PBEsol gives cubic cadmium zinc sulfide (Cd3ZnS4) (P-43m) (biaxial ε∥ = -1%, (001) plane) (remark: doubtful) a static relative permittivity of 10.